Relaxed structures from a DFT study of one N2 molecule in amorphous TiO2

They can include metastable forms, forms that only their symmetry keeps from distorting, and reference structures, such as a clean host or a free molecule. Many lattices were held, and may come from another functional. Learned potentials proposed many of the starting structures, and made any amorphous part.

A cell of the film with one added N2 (2 N, 72 O and 36 Ti atoms), relaxed in r2SCAN+rVV10:
110
Lattice="10.6624 0.0997 0.0212 0.0999 10.5433 0.1123 0.0217 0.1179 11.0755" pbc="T T T"
O 6.567 1.873 0.143
Ti 7.044 3.606 0.213
O 7.481 5.664 0.31
O 0.251 9.087 0.364
O 3.106 9.169 0.481
Ti 9.105 6.453 0.586
Ti 5.015 8.772 0.813
O 9.676 1.15 1.045
O 10.28 5.111 0.987
Ti 9.809 2.934 1.086
Ti 9.306 9.935 1.292
N 3.756 1.309 1.482
O 5.641 3.932 1.528
Ti 1.381 4.979 1.645
Ti 1.608 8.601 1.576
O 9.056 7.907 1.729
Ti 4.739 5.601 1.781
O 1.483 6.85 1.792
N 3.496 2.297 1.917
O 0.844 3.04 1.923
O 8.135 3.497 1.885
O 5.907 9.791 1.951
O 4.422 7.483 2.216
O 3.3 4.979 2.678
O 0.275 9.208 2.878
O 2.677 9.329 3.008
Ti 6.628 3.422 3.142
O 8.545 10.013 3.079
O 6.108 5.579 3.326
O 6.91 1.631 3.351
O 0.785 4.791 3.521
O 9.055 6.124 3.504
O 9.701 2.123 3.602
Ti 9.373 8.137 3.597
Ti 6.086 10.53 3.602
O 1.663 1.216 3.738
Ti 0.665 2.832 3.834
O 4.361 0.625 3.882
Ti 3.769 8.089 3.933
O 4.858 3.258 4.162
Ti 8.735 0.794 4.429
O 7.757 7.922 4.444
O 5.305 8.796 4.397
Ti 1.323 10.014 4.357
O 7.58 3.978 4.628
Ti 3.729 4.528 4.607
Ti 7.441 6.01 4.565
Ti 10.361 5.629 4.873
O 3.783 6.477 4.92
O 10.595 7.518 4.942
Ti 3.412 1.617 5.018
O 2.414 3.305 5.039
O 10.254 10.336 5.14
O 7.107 10.372 5.217
O 2.251 8.572 5.254
O 10.463 3.674 5.506
Ti 6.682 8.682 5.944
O 2.174 0.503 5.951
O 8.783 5.569 5.994
O 6.284 6.751 6.026
O 1.212 5.589 6.088
O 8.478 1.635 6.17
Ti 8.421 3.612 6.323
O 4.649 1.56 6.354
O 4.473 4.644 6.515
Ti 1.358 7.479 6.555
Ti 4.576 6.425 6.755
O 8.287 8.867 6.937
O 5.206 9.081 6.955
Ti 0.886 4.048 7.204
O 6.975 3.742 7.286
O 2.85 6.912 7.494
Ti 5.065 0.279 7.564
Ti 8.628 0.188 7.666
Ti 1.482 0.374 7.674
O 1.225 9.126 7.655
O 10.559 7.218 7.762
O 10.357 1.089 7.866
O 1.71 2.55 7.92
O 9.763 3.813 7.884
Ti 5.363 3.563 8.267
Ti 8.944 7.724 8.312
O 6.905 10.421 8.348
O 3.485 10.643 8.395
O 4.85 6.473 8.639
O 1.442 4.968 8.673
O 7.48 6.72 8.696
O 5.459 1.887 8.774
O 9.524 9.447 8.932
O 3.724 4.185 9.017
O 8.309 1.409 9.129
Ti 9.802 2.515 9.183
Ti 3.071 6.028 9.454
Ti 0.61 8.633 9.566
O 6.205 4.378 9.739
O 1.478 10.395 9.719
Ti 2.141 3.357 9.76
O 1.936 7.436 9.914
Ti 6.246 6.392 9.958
Ti 3.17 0.163 10.148
Ti 6.762 0.604 10.105
O 9.725 7.338 10.16
O 3.053 1.917 10.328
O 0.451 2.688 10.39
O 5.139 10.279 10.44
O 8.801 3.448 10.552
O 6.204 7.947 10.933
O 2.222 4.742 11.082
O 4.407 6.074 11.062
O 7.998 10.08 11.178

A cell of the film with one added N2 (2 N, 72 O and 36 Ti atoms), relaxed in r2SCAN+rVV10:
110
Lattice="10.6624 0.0997 0.0212 0.0999 10.5433 0.1123 0.0217 0.1179 11.0755" pbc="T T T"
O 2.209 4.581 0.06
O 4.399 5.957 0.13
O 8.025 9.915 0.146
Ti 6.977 3.584 0.187
O 7.49 5.615 0.341
O 0.276 9.046 0.327
O 3.236 9.054 0.441
Ti 9.102 6.44 0.59
Ti 5.095 8.795 0.947
O 9.702 1.157 1.03
O 10.283 5.128 1.014
Ti 9.761 2.954 1.132
N 1.854 0.601 1.25
Ti 9.411 9.931 1.306
N 2.5 1.492 1.417
Ti 1.671 8.638 1.536
O 5.591 3.844 1.55
Ti 1.392 5.002 1.714
O 9.083 7.893 1.732
O 1.547 6.874 1.778
O 8.07 3.456 1.895
O 0.772 3.102 1.976
Ti 4.728 5.542 1.954
O 5.895 9.889 2.115
O 4.503 7.471 2.309
O 3.276 4.927 2.762
O 0.296 9.192 2.856
O 2.693 9.336 3.002
O 8.648 10.018 3.062
Ti 6.599 3.417 3.164
O 4.121 1.023 3.294
O 6.889 1.629 3.445
O 6.107 5.483 3.351
O 9.066 6.114 3.532
Ti 5.681 0.161 3.627
O 9.648 2.152 3.579
O 0.795 4.835 3.57
Ti 9.359 8.135 3.572
O 1.601 1.305 3.821
Ti 0.581 2.876 3.88
Ti 3.728 8.088 3.963
O 7.676 7.905 4.326
Ti 8.651 0.783 4.374
O 4.806 3.28 4.353
Ti 1.259 10.024 4.374
O 5.143 8.993 4.501
Ti 7.438 5.97 4.615
O 7.582 3.96 4.662
Ti 3.378 1.682 4.793
Ti 3.754 4.599 4.926
Ti 10.346 5.661 4.908
O 3.844 6.527 4.955
O 10.536 7.555 4.975
O 10.238 10.366 5.138
O 2.166 8.597 5.208
O 7.157 10.324 5.178
O 2.397 3.347 5.255
O 10.43 3.7 5.514
O 4.794 0.854 5.683
O 2.186 0.522 5.922
Ti 6.768 8.637 5.854
O 8.781 5.588 6.025
O 6.323 6.711 5.97
O 1.204 5.622 6.12
O 8.473 1.641 6.174
Ti 8.46 3.605 6.349
Ti 1.287 7.52 6.532
O 4.494 4.792 6.672
O 8.303 8.861 6.911
Ti 4.619 6.899 6.973
O 5.266 8.746 7.028
Ti 0.997 4.015 7.184
O 2.872 7.138 7.327
Ti 5.089 0.279 7.372
O 7.069 3.828 7.369
Ti 8.682 0.219 7.62
Ti 1.541 0.376 7.619
O 1.151 9.153 7.607
O 10.563 7.224 7.837
O 10.393 1.083 7.872
O 9.85 3.77 7.888
O 5.131 2.053 8.049
O 1.815 2.469 7.952
Ti 5.336 3.796 8.123
Ti 8.925 7.737 8.331
O 3.577 10.493 8.289
O 6.854 10.496 8.272
O 1.498 4.873 8.649
O 7.399 6.815 8.736
O 4.764 6.539 8.801
O 9.497 9.444 8.932
O 8.336 1.381 9.101
Ti 9.835 2.517 9.216
O 3.756 4.222 9.165
Ti 0.628 8.583 9.513
Ti 2.23 3.219 9.713
O 6.2 4.439 9.748
O 1.581 10.317 9.684
Ti 3.109 5.914 9.828
O 1.935 7.386 9.879
Ti 6.25 6.417 10.047
Ti 6.864 0.485 10.097
O 3.284 1.825 10.197
O 9.699 7.324 10.162
Ti 3.379 10.594 10.161
O 0.52 2.66 10.396
O 5.239 10.246 10.467
O 8.802 3.422 10.575
O 6.531 1.982 11.001
O 6.272 7.926 11.108

A cell of the film with one added N2 (2 N, 72 O and 36 Ti atoms), relaxed in r2SCAN+rVV10:
110
Lattice="10.6624 0.0997 0.0212 0.0999 10.5433 0.1123 0.0217 0.1179 11.0755" pbc="T T T"
Ti 6.963 3.636 0.155
O 7.679 5.674 0.171
O 8.095 9.995 0.166
N 2.607 6.865 0.347
O 0.366 9 0.442
O 2.212 4.107 0.488
O 3.194 9.204 0.492
Ti 9.234 6.46 0.584
O 5.382 6.615 0.606
Ti 5.095 8.564 0.572
O 10.389 5.083 0.992
Ti 9.849 2.956 1.057
O 9.706 1.16 1.163
Ti 9.432 9.925 1.353
O 5.732 3.998 1.616
Ti 1.703 8.473 1.689
O 9.083 7.867 1.791
O 6.083 9.329 1.784
O 8.221 3.496 1.892
Ti 1.371 4.904 1.947
O 0.679 2.996 2.186
Ti 4.909 5.676 2.157
O 1.232 6.809 2.254
O 4.008 7.517 2.352
O 3.353 4.957 2.856
O 0.229 9.271 2.852
O 4.774 0.881 2.97
O 2.58 9.472 3.038
O 8.426 9.947 3.027
Ti 6.8 3.272 3.131
O 7.219 1.559 3.345
Ti 6.307 10.351 3.317
O 2.119 1.28 3.593
O 6.051 5.683 3.551
O 9.107 6.076 3.601
Ti 9.45 8.146 3.649
O 0.902 4.666 3.749
O 10.23 1.506 3.916
Ti 3.677 8.216 4.011
Ti 0.889 2.702 4.063
O 5.018 3.262 4.219
Ti 3.843 1.732 4.271
O 5.29 8.958 4.281
Ti 1.212 10.212 4.3
Ti 8.756 0.595 4.497
O 7.81 7.894 4.507
O 7.659 3.925 4.623
Ti 7.554 5.976 4.694
Ti 3.85 4.61 4.804
O 10.732 7.39 4.902
O 2.629 3.279 5.029
Ti 10.399 5.53 4.967
O 3.792 6.617 5.002
O 9.94 9.775 5.114
O 7.058 10.35 5.155
O 2.111 8.802 5.255
O 10.504 3.551 5.61
O 4.35 0.808 5.701
O 1.298 0.719 5.821
Ti 6.676 8.694 5.862
O 8.795 5.473 6.06
O 6.347 6.731 6.052
O 8.443 1.558 6.183
O 1.127 5.539 6.267
Ti 8.376 3.529 6.391
Ti 1.133 7.666 6.481
O 4.502 4.804 6.589
Ti 4.672 6.902 6.843
O 5.072 8.761 6.907
O 8.037 8.919 7.09
O 6.941 3.74 7.313
Ti 0.769 3.995 7.308
O 2.761 7.009 7.301
Ti 4.86 0.383 7.396
O 10.313 7.29 7.545
Ti 1.355 0.548 7.567
O 1.077 9.219 7.613
Ti 8.479 0.221 7.686
O 10.218 1.11 7.949
O 4.904 2.149 8.03
O 1.66 2.547 8.006
O 9.671 3.781 7.955
Ti 5.186 3.872 8.153
O 3.364 10.614 8.302
O 6.645 10.634 8.266
Ti 8.841 7.718 8.392
O 7.588 6.441 8.587
O 4.751 6.513 8.688
O 1.25 4.984 8.852
Ti 2.714 6.132 8.898
O 9.415 9.506 8.963
O 8.179 1.391 9.149
O 3.545 4.297 9.102
Ti 9.736 2.472 9.252
O 1.781 7.596 9.533
Ti 0.503 8.868 9.562
O 6.053 4.428 9.798
O 1.399 10.504 9.751
Ti 6.361 6.52 9.914
Ti 2.207 3.314 10.025
Ti 3.121 0.144 10.146
O 9.743 7.387 10.125
Ti 6.77 0.472 10.172
O 6.389 8.297 10.194
O 0.409 2.655 10.444
O 5.097 10.352 10.428
O 8.73 3.411 10.548
O 3.115 1.846 10.593
O 6.514 1.987 11.099
N 3.309 6.145 11.094

A cell of the film with one added N2 (2 N, 72 O and 36 Ti atoms), relaxed in r2SCAN+rVV10:
110
Lattice="10.6624 0.0997 0.0212 0.0999 10.5433 0.1123 0.0217 0.1179 11.0755" pbc="T T T"
O 6.484 1.891 0.033
Ti 6.967 3.649 0.184
O 7.733 5.68 0.169
O 8.023 9.991 0.153
O 3.11 9.035 0.45
O 0.257 9.113 0.406
O 2.202 3.977 0.466
Ti 9.254 6.489 0.601
Ti 5.067 8.487 0.621
N 2.888 5.974 0.677
O 5.484 6.553 0.653
Ti 9.836 2.976 1.039
O 10.421 5.092 0.956
O 9.636 1.196 1.163
Ti 9.361 9.96 1.343
O 5.728 3.983 1.643
Ti 1.59 8.62 1.661
O 9.061 7.911 1.802
O 6.056 9.301 1.813
O 8.226 3.523 1.903
Ti 1.408 4.955 1.861
O 1.21 6.929 2.036
O 0.683 3.013 2.15
Ti 4.936 5.674 2.217
O 4.091 7.482 2.368
O 0.188 9.362 2.849
O 3.383 4.923 2.933
O 4.759 0.889 2.968
O 2.581 9.478 3.035
O 8.384 9.978 3.042
Ti 6.799 3.3 3.156
Ti 6.293 10.352 3.323
O 7.2 1.584 3.36
O 2.095 1.294 3.597
O 6.092 5.642 3.58
O 9.106 6.107 3.59
O 0.906 4.748 3.661
Ti 9.423 8.19 3.655
O 10.211 1.552 3.928
Ti 0.879 2.742 3.994
Ti 3.67 8.218 3.999
Ti 3.834 1.737 4.267
O 5.009 3.253 4.27
O 5.269 8.977 4.298
Ti 1.21 10.23 4.32
Ti 8.737 0.634 4.508
O 7.798 7.918 4.509
O 7.683 3.937 4.645
Ti 7.579 5.994 4.719
Ti 3.812 4.598 4.824
Ti 10.42 5.559 4.928
O 10.735 7.423 4.879
O 2.576 3.281 5.046
O 3.787 6.623 5
O 9.918 9.804 5.116
O 7.038 10.377 5.174
O 2.11 8.803 5.25
O 10.511 3.595 5.55
O 4.322 0.812 5.697
O 1.297 0.669 5.848
Ti 6.66 8.717 5.872
O 8.824 5.506 6.061
O 6.356 6.743 6.054
O 8.44 1.582 6.205
O 1.161 5.557 6.23
Ti 8.384 3.554 6.4
Ti 1.147 7.663 6.471
O 4.462 4.803 6.61
Ti 4.676 6.91 6.827
O 5.075 8.772 6.911
O 8.031 8.933 7.096
Ti 0.82 3.96 7.229
O 6.951 3.786 7.332
O 2.773 7.075 7.329
Ti 4.862 0.424 7.39
Ti 1.361 0.531 7.596
O 10.339 7.289 7.561
O 1.106 9.183 7.646
Ti 8.48 0.228 7.709
O 9.72 3.77 7.909
O 10.228 1.105 7.962
O 4.901 2.192 8.025
O 1.715 2.521 7.973
Ti 5.198 3.922 8.161
O 3.394 10.605 8.318
O 6.62 10.638 8.291
Ti 8.844 7.723 8.37
O 4.83 6.44 8.612
O 7.625 6.433 8.61
O 1.272 4.933 8.778
Ti 2.702 6.12 8.875
O 9.418 9.505 8.96
O 8.169 1.396 9.155
Ti 9.717 2.49 9.24
O 3.568 4.334 9.193
Ti 0.5 8.803 9.551
O 1.721 7.462 9.664
O 1.416 10.445 9.735
O 6.064 4.435 9.826
Ti 6.37 6.503 9.91
Ti 2.218 3.257 9.967
O 9.726 7.409 10.13
Ti 6.72 0.492 10.18
O 6.294 8.272 10.185
Ti 3.221 10.615 10.257
O 0.399 2.622 10.411
O 8.726 3.432 10.539
O 5.073 10.334 10.528
O 3.101 1.783 10.555
N 3.418 6.525 10.853

A cell of the film (72 O and 36 Ti atoms), relaxed in r2SCAN+rVV10:
108
Lattice="10.6624 0.0997 0.0212 0.0999 10.5433 0.1123 0.0217 0.1179 11.0755" pbc="T T T"
Ti 6.979 3.575 0.178
O 2.299 4.601 0.151
O 8.073 9.964 0.157
O 7.522 5.719 0.343
O 4.765 6.371 0.289
O 0.281 9.093 0.404
O 3.138 9.134 0.509
Ti 9.159 6.47 0.658
Ti 5.001 8.452 0.657
O 10.344 5.115 1.022
O 9.71 1.207 1.095
Ti 9.879 3.006 1.066
Ti 9.404 9.981 1.349
O 5.693 3.903 1.58
Ti 1.639 8.618 1.624
Ti 1.47 5.002 1.745
O 9.126 7.915 1.817
O 6.031 9.334 1.823
O 8.215 3.491 1.896
O 1.486 6.871 1.884
O 0.885 3.025 1.99
Ti 4.831 5.598 2.001
O 4.306 7.473 2.38
O 3.333 4.937 2.78
O 0.248 9.326 2.847
O 4.701 0.854 3.001
O 8.409 10.009 3.029
Ti 6.77 3.333 3.134
O 2.629 9.384 3.071
Ti 6.277 10.352 3.329
O 7.139 1.593 3.374
O 6.109 5.583 3.426
O 0.82 4.749 3.579
O 9.094 6.138 3.574
O 2.01 1.238 3.657
Ti 9.423 8.229 3.683
O 10 1.85 3.808
Ti 0.843 2.784 3.898
Ti 3.74 8.164 3.994
O 4.974 3.24 4.21
Ti 3.781 1.716 4.282
O 5.28 8.984 4.347
Ti 1.265 10.1 4.404
Ti 8.712 0.729 4.489
O 7.774 7.93 4.486
O 7.665 3.94 4.637
Ti 7.522 5.981 4.632
Ti 3.847 4.599 4.813
Ti 10.419 5.584 4.905
O 10.705 7.465 4.938
O 2.57 3.314 4.979
O 3.775 6.582 5.024
O 9.974 9.916 5.047
O 7.064 10.368 5.198
O 2.181 8.728 5.319
O 10.557 3.635 5.562
O 4.303 0.818 5.727
O 1.287 0.587 5.901
Ti 6.706 8.696 5.899
O 8.825 5.524 6.025
O 6.328 6.726 6.015
O 8.502 1.582 6.226
O 1.213 5.576 6.183
Ti 8.459 3.594 6.369
Ti 1.224 7.559 6.549
O 4.525 4.754 6.568
Ti 4.661 6.878 6.871
O 5.094 8.741 6.951
O 8.133 8.883 7.071
Ti 0.893 3.979 7.224
O 7.039 3.798 7.326
Ti 4.909 0.357 7.389
O 2.788 6.958 7.502
Ti 1.407 0.496 7.647
Ti 8.549 0.205 7.73
O 10.444 7.233 7.693
O 1.214 9.119 7.736
O 9.788 3.781 7.92
O 10.284 1.095 8.025
O 5.052 2.118 8.01
O 1.763 2.532 7.996
Ti 5.289 3.852 8.123
O 3.336 0.12 8.246
O 6.689 10.543 8.302
Ti 8.887 7.697 8.404
O 7.55 6.52 8.643
O 1.39 4.978 8.73
O 4.824 6.432 8.674
O 9.482 9.46 8.976
O 3.674 4.233 9.113
O 8.202 1.389 9.159
Ti 2.844 6.088 9.169
Ti 9.754 2.511 9.251
Ti 0.596 8.709 9.589
O 6.153 4.38 9.783
O 1.476 10.415 9.78
Ti 2.251 3.347 9.947
O 1.9 7.451 9.947
Ti 6.325 6.444 9.989
Ti 3.153 0.163 10.194
Ti 6.756 0.433 10.174
O 9.72 7.349 10.194
O 0.45 2.749 10.407
O 6.351 8.185 10.464
O 5.086 10.295 10.491
O 3.083 1.887 10.645
O 8.764 3.461 10.559
O 6.527 1.946 11.106

A cell of the film with one added N2 (2 N, 72 O and 36 Ti atoms), relaxed in r2SCAN+rVV10:
110
Lattice="10.7919 -0.0655 -0.2693 -0.0672 10.9667 -0.2822 -0.2748 -0.2858 10.7165" pbc="T T T"
O 9.637 9.51 -0.274
O 10.639 1.472 -0.213
O 7.004 10.324 -0.109
O 8.32 5.313 0.02
O 1.132 6.556 0.038
Ti 3.155 10.072 -0.013
Ti 7.201 3.363 0.129
O 1.517 10.679 0.075
Ti 6.545 6.615 0.189
O 2.651 2.604 0.302
Ti 4.153 3.645 0.422
O 5.921 4.853 0.432
Ti 10.619 10.777 0.523
O 4.23 0.579 0.742
Ti 0.971 2.884 0.835
O 6.739 1.642 0.92
O 5.458 7.797 0.992
O 3.189 6.577 1.321
O 10.273 6.068 1.459
O 9.166 0.685 1.695
O 3.237 9.334 1.685
O 8.126 3.497 1.764
O 7.65 6.91 1.835
Ti 7.397 0 1.999
O 1.705 4.393 1.959
Ti 8.713 5.314 2.048
Ti 1.497 6.306 2.014
O 4.553 3.588 2.239
O 0.455 2.322 2.549
Ti 4.931 8.654 2.514
O 0.414 10.149 2.473
O 5.811 10.17 2.454
Ti 9.156 2.21 2.939
O 8.304 9.565 2.877
O 9.905 4.058 3.135
O 1.452 7.794 3.086
O 7.402 1.372 3.285
Ti 2.186 9.603 3.319
Ti 7.846 7.722 3.629
Ti 1.125 3.849 3.678
Ti 10.009 9.901 3.688
O 5.915 7.618 3.845
O 8.371 5.842 3.902
O 9.84 8.004 3.91
Ti 4.509 3.837 3.978
O 1.023 5.666 3.99
O 2.883 0.293 4.147
O 10.036 0.881 4.084
O 3.924 5.646 4.125
O 3.701 8.665 4.059
O 2.713 3.154 4.474
O 4.968 2.039 4.667
O 8.604 2.737 4.815
O 1.017 9.467 4.84
O 6.127 4.309 4.863
Ti 0.694 7.392 4.917
Ti 6.79 1.725 5.045
Ti 9.466 4.635 4.982
Ti 4.227 7.097 5.071
Ti 3.109 1.477 5.419
O 7.822 8.309 5.429
O 0.245 3.492 5.474
Ti 10.37 1.779 5.7
O 10.306 6.19 5.726
O 2.431 7.197 5.717
O 9.69 10.313 5.693
O 7.052 0.12 5.801
O 1.327 1.093 6.229
Ti 8.004 9.783 6.438
O 8.47 4.699 6.493
Ti 6.59 4.629 6.598
O 6.621 2.621 6.742
O 4.895 5.895 6.657
O 4.169 0.808 6.812
O 4.357 8.249 6.929
Ti 0.746 10.299 6.882
Ti 9.075 6.748 7.12
O 0.603 8.294 7.073
O 7.166 6.452 7.224
O 9.526 2.05 7.261
O 3.721 3.3 7.271
O 2.566 9.871 7.359
Ti 2.323 7.95 7.534
Ti 4.554 10.151 7.519
O 6.404 9.19 7.722
O 8.859 8.466 7.756
Ti 5.226 2.31 7.907
N 0.852 4.005 8.008
Ti 5.777 7.377 7.98
Ti 3.965 4.938 8.092
O 2.519 6.144 8.138
O 5.779 4.186 8.323
N 1.291 3.058 8.393
O 0.126 0.094 8.525
O 5.766 0.613 8.538
O 8.302 -0.163 8.556
O 9.73 6.045 8.576
Ti 9.347 1.254 8.866
O 4.84 6.478 9.301
Ti 7.901 9.162 9.348
O 4.315 9.835 9.275
O 7.983 2.417 9.58
O 7.093 7.496 9.604
O 2.488 8.175 9.578
O 3.239 4.59 9.92
O 5.001 2.389 9.97
Ti 2.61 6.437 10.227
O 10.493 3.72 10.268
Ti 9.872 5.361 10.256
Ti 5.411 0.415 10.416

A cell of the film with one added N2 (2 N, 72 O and 36 Ti atoms), relaxed in r2SCAN+rVV10:
110
Lattice="10.7919 -0.0655 -0.2693 -0.0672 10.9667 -0.2822 -0.2748 -0.2858 10.7165" pbc="T T T"
O 9.621 9.527 -0.289
O 10.672 1.468 -0.213
O 6.997 10.335 -0.112
O 8.358 5.268 0.002
O 1.134 6.579 0.043
Ti 3.156 10.035 -0.027
Ti 7.23 3.359 0.126
O 1.519 10.645 0.053
Ti 6.556 6.634 0.212
O 5.943 4.859 0.425
Ti 4.216 3.693 0.457
Ti 10.626 10.771 0.51
O 2.733 2.615 0.564
O 4.229 0.537 0.745
O 6.73 1.643 0.934
Ti 1.006 2.888 0.881
O 5.46 7.808 0.997
O 3.207 6.519 1.293
O 10.29 6.03 1.442
O 9.177 0.675 1.71
O 3.234 9.304 1.676
O 8.169 3.475 1.752
O 7.664 6.893 1.816
Ti 7.39 0.026 1.995
O 1.67 4.417 1.99
Ti 8.733 5.298 2.032
Ti 1.505 6.317 2.001
O 4.644 3.647 2.279
Ti 4.94 8.674 2.523
O 0.416 10.147 2.458
O 5.808 10.197 2.457
O 0.447 2.33 2.566
O 8.288 9.565 2.888
Ti 9.184 2.197 2.966
O 1.462 7.794 3.08
O 9.911 4.05 3.168
O 7.424 1.382 3.303
Ti 2.181 9.6 3.304
Ti 7.852 7.713 3.639
Ti 1.129 3.88 3.711
Ti 9.991 9.916 3.664
O 5.921 7.627 3.831
O 8.367 5.833 3.888
O 9.841 8.005 3.881
Ti 4.528 3.849 4.007
O 1.021 5.685 4.008
O 2.889 0.29 4.113
O 10.07 0.89 4.116
O 3.928 5.654 4.138
O 3.707 8.679 4.062
O 2.718 3.145 4.456
O 4.984 2.03 4.671
O 1.01 9.468 4.825
O 8.638 2.727 4.857
O 6.143 4.307 4.892
Ti 0.678 7.404 4.921
Ti 9.451 4.643 4.993
Ti 6.797 1.712 5.059
Ti 4.223 7.11 5.075
Ti 3.117 1.467 5.389
O 7.828 8.247 5.444
O 0.277 3.553 5.544
Ti 10.414 1.841 5.73
O 10.279 6.204 5.718
O 2.43 7.197 5.706
O 9.66 10.26 5.674
O 7.039 0.097 5.799
O 1.328 1.069 6.202
Ti 7.996 9.757 6.432
O 8.46 4.704 6.507
Ti 6.584 4.624 6.629
O 4.894 5.899 6.664
O 4.158 0.796 6.797
O 6.638 2.603 6.763
Ti 0.721 10.256 6.845
O 4.339 8.236 6.933
O 0.589 8.266 7.041
Ti 9.058 6.739 7.127
O 3.748 3.318 7.172
O 9.656 2.105 7.335
O 7.154 6.429 7.279
O 2.544 9.844 7.341
Ti 2.31 7.924 7.525
Ti 4.534 10.142 7.511
O 6.386 9.177 7.715
O 8.844 8.454 7.769
Ti 5.223 2.302 7.898
Ti 5.749 7.365 7.998
Ti 3.925 4.921 8.055
O 2.456 6.091 8.118
O 5.751 4.167 8.333
O 8.283 -0.161 8.527
O 0.076 0 8.506
O 5.744 0.609 8.536
N 1.592 2.538 8.553
O 9.766 6.026 8.556
N 2.203 1.651 8.834
Ti 9.371 1.23 8.878
O 4.788 6.471 9.301
Ti 7.882 9.174 9.336
O 4.306 9.822 9.265
O 7.997 2.387 9.587
O 7.065 7.505 9.617
O 2.493 8.141 9.553
O 3.22 4.535 9.893
O 4.993 2.384 9.985
Ti 9.915 5.315 10.223
Ti 2.617 6.399 10.203
Ti 5.396 0.414 10.419
O -0.177 3.771 10.456

A cell of the film with one added N2 (2 N, 72 O and 36 Ti atoms), relaxed in r2SCAN+rVV10:
110
Lattice="10.7919 -0.0655 -0.2693 -0.0672 10.9667 -0.2822 -0.2748 -0.2858 10.7165" pbc="T T T"
O 10.643 1.556 -0.267
O 9.481 9.86 -0.325
O 6.916 10.298 -0.161
Ti 3.451 6.844 -0.137
O 8.54 5.385 -0.03
Ti 3.141 10.123 0
Ti 7.243 3.271 0.113
Ti 6.705 6.568 0.131
O 1.516 10.761 0.098
O 2.688 2.569 0.175
O 1.57 6.392 0.222
Ti 4.175 3.591 0.41
O 6.09 4.824 0.362
O 5.298 7.628 0.726
Ti 10.661 -0.019 0.839
O 4.272 0.571 0.817
Ti 1.045 2.909 0.786
O 6.755 1.611 0.893
O 10.411 6.039 1.468
O 9.109 0.715 1.71
O 8.192 3.488 1.708
O 7.653 6.945 1.735
O 3.191 9.294 1.652
O 3.419 6.668 1.77
Ti 8.811 5.329 1.937
Ti 7.327 -0.084 2.01
O 1.832 4.309 1.998
Ti 1.661 6.248 2.124
O 4.618 3.559 2.194
O 5.833 9.864 2.33
Ti 4.845 8.371 2.427
O 0.395 10.142 2.436
O 0.443 2.278 2.474
O 8.314 9.567 2.822
Ti 9.121 2.184 2.922
O 9.921 4.02 3.115
O 1.382 7.784 3.122
O 7.331 1.309 3.263
Ti 2.192 9.544 3.288
Ti 7.856 7.717 3.608
Ti 10.014 9.922 3.639
Ti 1.113 3.809 3.668
O 5.812 7.393 3.732
O 8.368 5.834 3.799
Ti 4.492 3.763 3.947
O 9.78 8.005 3.913
O 1.04 5.611 4.016
O 3.694 8.594 4.005
O 2.86 0.241 4.119
O 10.047 0.883 4.101
O 3.832 5.521 4.171
O 2.684 3.078 4.465
O 4.926 1.983 4.647
O 8.572 2.711 4.789
O 6.088 4.247 4.815
O 0.977 9.481 4.814
Ti 9.413 4.616 4.92
Ti 0.652 7.395 4.932
Ti 6.758 1.709 5.028
Ti 4.241 6.993 5.03
O 7.623 8.319 5.315
Ti 3.07 1.419 5.388
O 0.235 3.519 5.508
Ti 10.401 1.823 5.715
O 10.234 6.157 5.673
O 2.425 7.182 5.666
O 9.632 10.246 5.668
O 7.013 0.102 5.769
O 1.305 1.057 6.232
O 8.408 4.665 6.428
Ti 7.977 9.773 6.376
Ti 6.526 4.587 6.569
O 4.847 5.849 6.614
O 6.566 2.586 6.713
O 4.122 0.765 6.786
Ti 0.728 10.242 6.835
O 0.59 8.211 6.926
O 4.32 8.221 6.902
Ti 9.042 6.627 7.11
O 7.122 6.406 7.161
O 9.642 2.139 7.31
O 3.578 3.233 7.409
O 2.504 9.804 7.364
Ti 2.325 7.847 7.459
Ti 4.506 10.142 7.487
O 8.803 8.376 7.677
O 6.341 9.177 7.716
Ti 5.161 2.298 7.898
Ti 5.759 7.346 7.915
Ti 3.848 4.927 8.108
O 2.441 6.084 8.057
O 5.724 4.154 8.26
O 8.26 -0.178 8.41
O 0.086 0.039 8.483
O 5.742 0.604 8.499
O 9.792 5.823 8.466
Ti 9.37 1.214 8.816
O 4.828 6.419 9.202
O 4.216 9.94 9.242
Ti 7.807 9.223 9.264
O 8.017 2.373 9.541
O 7.104 7.485 9.527
N 0.362 8.414 9.477
O 2.729 8.091 9.715
O 5.024 2.372 9.948
O 3.348 4.67 10.046
N -0.214 7.732 10.14
Ti 10.145 5.428 10.229
Ti 5.383 0.413 10.388
O -0.072 3.839 10.426
